{"compound": "orthorhombic tricobalt carbide (Co3C)", "space_group": "Pnma", "method": "r2SCAN meta-GGA", "Co-projected ⟨ωph⟩ [cm^-1]": 214, "C-projected ⟨ωph⟩ [cm^-1]": 461}
{"compound": "tetragonal Ba3Sc2F12", "space_group": "P4/mbm", "system": "mobile holes (h⁺)", "method": "HSE06+SOC", "remark": "The holes are so heavy that they may hop rather than move in bands, which the calculation assumes", "(S²σ/τ)_max at T = 300 K [×10¹⁰ W/(m K² s)]": 5.3, "(S²σ/τ)_max at T = 600 K [×10¹⁰ W/(m K² s)]": 7.7, "(S²σ/τ)_max at T = 900 K [×10¹⁰ W/(m K² s)]": 8.7}